With DFT-r2SCAN, we obtain for Pd3GaBi2 (Cmc2_1, no. 36) a plasma frequency of 3.55 eV, an rms band velocity at the Fermi level of 6.10 ×10⁵ m/s, a ρλ of 25.7 ×10⁻¹⁶ Ω m², a minimum plasma frequency of 3.51 eV, a maximum plasma energy ħω_p of 3.58 eV and a resistivity × MFP along the best axis of 24.9 ×10⁻¹⁶ Ω m².